DFT results

[B3LYP-D4/C-PCM with 12 explicit outer waters] aqueous [Ce(C4H4O5)(H2O)6]⁺, tricapped trigonal prismatic, doublet, ligand bound by 1 alcohol OH and 2 carboxyl O, protonated at coordinated alcohol O; ligand, in any protonation state: L-malate: mean bond length from Ce to the ligand's carboxyl O = 2.533 Å, mean bond length from Ce to the ligand's alcohol OH = 2.580 Å, mean bond length from Ce to water = 2.638 Å, number of hydrogen bonds donated to the outer waters = 12, number of hydrogen bonds accepted from the outer waters = 8
[B3LYP-D4/C-PCM with 12 explicit outer waters] aqueous [Ce(C2O4)2(H2O)5], capped square antiprismatic, singlet, ligand bound by 4 carboxyl O; ligand, in any protonation state: oxalate: mean bond length from Ce to the ligand's carboxyl O = 2.354 Å, mean bond length from Ce to water = 2.533 Å, number of hydrogen bonds donated to the outer waters = 8, number of hydrogen bonds accepted from the outer waters = 6